Calculations on a Ru atom (in C7H9Ru; bonded to 5 C, and to 3 O of the surface) of the adsorbed product of the step O-H* + Ru(EtCp)2 → O-Ru(EtCp)* + EtCpH on hydroxylated α-Al2O3 (0001) facet with bridge-bonded OH at a surface concentration of 15.3/nm² (adsorption density 0.73 nm⁻²) with HSE06 ΔSCF on r²SCAN+rVV10 geometries (remark: not checked against measurements; the product may have lower forms; less sure for a transition metal in a compound) yield a core-level Ru 3d5/2 binding-energy shift (relative to Ru bonded to 10 C in gaseous Ru(EtCp)2) of -1.04 eV.
Calculations on cubic rocksalt (B1) Al0.67Sc0.33N with 8.33% gadolinium substitution on the cation sublattice (fully relaxed, single Al28Sc16Gd4N48 SQS) with HSE06 on r²SCAN+rVV10 geometries (remark: this method missed its lab check; 4f levels left out) yield a computed band gap (counting any defect levels) of 2.02 eV.
Calculations on a nearest-neighbor H_{i}–H_{i} pair in orthorhombic HfO2 (Pca21, No. 29) (charge 0, C1 symmetry, atom: one of the defect's two H, with 1 H and 3 Hf as neighbours) with r²SCAN yield an on-site force constant (stiffest axis, with all other atoms held) of 33.7 eV/Å², an on-site force constant (middle axis, with all other atoms held) of 3.16 eV/Å², an on-site force constant (softest axis, with all other atoms held) of 1.29 eV/Å² and a harmonic zero-point energy with H less that with D of 72 meV.
With r²SCAN, we obtain for a Zn atom (bonded to 4 O; 3.66 Å from the defect) at an O vacancy holding two H (charge +2; as one H on metal and a hydroxyl; the missing O was bonded to 1 In and 3 Zn; nearest metals Zn at 1.7 Å, Zn at 2.2 Å, Zn at 2.2 Å, In at 2.5 Å and Zn at 3.0 Å) in amorphous indium gallium zinc oxide with an atomic ratio of In:Ga:Zn = 2:1:3 (remark: such values missed their lab check; a learned potential made the glass) a quadrupole coupling C_Q of ⁶⁷Zn of 29.3 MHz and a field-gradient asymmetry η of 0.73.
With ωB97M-V//r²SCAN+rVV10, we obtain for the reaction GeH4(g) + Cl* → GeH3* + HCl(g) (exchange with a surface group; the two bonds swap partners) at a surface Si atom on Cl-covered Si(001)-2×1 (2.36 nm² cell) (remark: not checked against measurements) an adsorption energy before reaction (negative if bound) of -0.16 eV, a reaction energy (from the separated reactants to the separated products) of 0.44 eV and a reaction energy (from the separated reactants to the adsorbed products, before desorption) of 0.52 eV.
Calculations on an In atom (bonded to 6 O; 3.64 Å from the defect) at an O vacancy holding one H (charge +1; as H on metal; the missing O was bonded to 3 In and 1 Zn; nearest metals Zn at 1.9 Å, In at 2.1 Å, In at 2.2 Å, In at 2.4 Å and In at 3.6 Å) in amorphous In-Ga-Zn oxide (In:Ga:Zn = 4:1:1) with LAK on r²SCAN geometries (remark: such values missed their lab check, which had only other elements; a learned potential made the glass; the sign means little, as η is near 1) yield a quadrupole coupling C_Q of ¹¹⁵In of 113 MHz.
With r²SCAN ΔSCF on r²SCAN+rVV10 geometries, we obtain for a surface Ru atom (bonded to 9 Ru, and to Si of the adsorbate; 1.2 Å below the adsorbate-free surface's top heavy atom) beside intact adsorbed SiCl2 on 0.25 ML O(hcp)/Ru(0001)-(2×2) (adsorption density 0.99 nm⁻²) (remark: its lab check passed, but had no case like this; a bond of the surface opens) a core-level Ru 3d5/2 binding energy (from the Fermi level, calibrated to one measured line) of 279.72 eV, a core-level Ru 3d5/2 binding-energy shift (relative to the substrate's own line) of -0.27 eV, an initial-state part of the Ru 3d5/2 shift (relative to the substrate's own line) of -0.36 eV and a final-state (screening) part of the Ru 3d5/2 shift (relative to the substrate's own line) of 0.09 eV.
With LDA, we obtain for Ga-Ta co-doped m-Hf0.5Zr0.5O2 (P21/c), 12.5 cat% Ga and 12.5 cat% Ta (fully relaxed, single Hf12Zr12Ga4Ta4O64 SQS) (remark: not checked against measurements) a mean optical permittivity of 5.22.